Simulation summary

Task: estimate the AM05 result for Heusler Pd2SnY (at 7.5 GPa).
Answer: D(E) averaged from about 0.2 eV below to about 0.2 eV above E_F 0.498 states/eV per atom and mean Fermi velocity ⟨v_F⟩ 4.995 10⁵ m/s

Q: What does r2SCAN+SOC give for cubic InNb3 (space group Pm-3n) (at 3 GPa)?
A: The D(E) averaged from about 0.2 eV below to about 0.2 eV above E_F is 1.444 states/eV per atom.

Q: What does LDA give for rhombohedral CrNTi2 (space group R-3m)?
A: The D(E) averaged from about 0.2 eV below to about 0.2 eV above E_F is 1.067 states/eV per atom, the mean Fermi velocity ⟨v_F⟩ is 1.918 10⁵ m/s, the spin polarisation in the vicinity of the Fermi level is 5.69 % and the maximum local spin moment is 0.498 μB.

Task: estimate the r2SCAN+SOC result for YScIn (space group P4/nmm).
Answer: D(E) averaged from about 0.2 eV below to about 0.2 eV above E_F 1.076 states/eV per atom

Task: estimate the LDA result for monoclinic Bi2Te5 (space group C2/m).
Answer: D(E) averaged from about 0.2 eV below to about 0.2 eV above E_F 0.341 states/eV per atom

Task: estimate the LDA result for tetragonal Al3LaSi (space group I4mm).
Answer: D(E) averaged from about 0.2 eV below to about 0.2 eV above E_F 0.393 states/eV per atom

Task: estimate the r2SCAN result for LaGa6Si (space group P4/mmm) (on the lattice of LaGa6Al) (remark: doubtful).
Answer: D(E) averaged from about 0.2 eV below to about 0.2 eV above E_F 0.359 states/eV per atom

Task: estimate the HSE06 result for Ge3SiC4 (space group Pm).
Answer: D(E) averaged from about 0.2 eV below to about 0.2 eV above E_F 0.164 states/eV per atom